Computed values

- TiSnPtSe6 (titanium tin platinum selenide) in P312, trigonal, 2D sheet, 2 monolayers: HISS+SOC conduction band minimum below the vacuum level 5.1 eV
- LaYS3 (lanthanum yttrium sulfide) in P21/m, monoclinic, (010) surface plane, thickness t = 11.9 Å: DFT-PBEsol conduction band minimum below the vacuum level 3.9 eV
- intermetallic CsSnBi in P63mc, hexagonal, (10-10) surface plane, thickness t = 4.0 Å: DFT-HSE06 conduction band minimum below the vacuum level 3.4 eV
- rock-salt ZnO in Fm-3m, (110) surface, 9.1 Å film: HSE03 conduction band minimum below the vacuum level 4.7 eV [measured: ZnO (wurtzite, P63mc): electron affinity 4.35 eV]